First-principles data

Task: estimate the HSE06 result for Rb2NiRhF6 (rubidium nickel rhodium fluoride) (I4/mmm).
Answer: calculated electronic band gap 2.76 eV

Q: What does r2SCAN shifted to the HSE06 gap give for Ag2BiAsS4 (Imma)?
A: The refractive index for 589 nm light polarised parallel to the a-axis is 5.24, the RI at 589 nm (along b) is 4.85 and the refractive index at 589 nm for light polarized along c is 5.23.

Task: estimate the r2SCAN shifted to the HSE06 gap result for SrSeO3 (Pnma).
Answer: photon energy hν at the 1 per micron onset of direct absorption 5.41 eV, calculated onset–gap separation (E_onset − E_gap) 0.10 eV, photon energy hν at the 10 per micron onset of direct absorption 5.49 eV, 589 nm absorption coefficient due to k-conserving transitions 0.00 per μm and ideal solar cell efficiency for a 0.5 μm thick absorber with direct absorption only 0.0 %

Task: estimate the r²SCAN result for the 99Ru Mössbauer spectrum of Heusler Ru2TiGa (Fm-3m).
Answer: δ(Ru) relative to metallic Ru -0.35 mm/s and quadrupole coupling eQV_zz at the Ru site 0.00 mm/s

Q: What does r²SCAN give for ordered LaZn2Sn0.5Ge1.5 (P-4m2)?
A: The Ge 4p contribution to N(EF) in states per eV per Ge atom is 0.18.

Q: What does r2SCAN+rVV10 give for CsRbNaCl3 (cesium rubidium sodium chloride) (P21/m)?
A: The V/N is 32.5 Å3/atom.

Task: estimate the r2SCAN+rVV10 shifted to the HSE06 gap result for C8H8BrN3O2S (P-1).
Answer: 589 nm refractive index along an indicatrix axis inclined at 42° to a 1.66, index of refraction at 589 nm along a principal axis tilted 48° from b 1.92 and index of refraction at 589 nm along a principal axis tilted 47° from b 2.03

Task: estimate the r²SCAN result for the 121Sb Mössbauer spectrum of Ca2Pt4GeSb3 (P-4m2).
Answer: ⟨δ⟩ relative to InSb 1.61 mm/s

Q: What does r²SCAN give for intermetallic LaPtGa4 (Cmcm)?
A: The shortest Pt–Ga bond length is 2.45 Å, the NN Ga–Ga separation is 2.65 Å and the shortest La–Ga bond length is 2.94 Å.

Task: estimate the r²SCAN result for TiPdBi (I4/mmm).
Answer: ⟨ε2^inter⟩ (800–2500 nm) 29

Q: What does r²SCAN give for intermetallic La2RhSn4 (Amm2)?
A: The K0 is 67 GPa.

Q: What does r2SCAN+rVV10 shifted to the HSE06 gap give for GeS (P4/m)?
A: The calculated onset–gap separation (E_onset − E_gap) is 0.59 eV, the photon energy hν at the 10 per micron onset of direct absorption is 2.56 eV, the 589 nm absorption coefficient due to k-conserving transitions is 0.34 per μm and the ideal solar cell efficiency for a 0.5 μm thick absorber with direct absorption only is 13.6 %.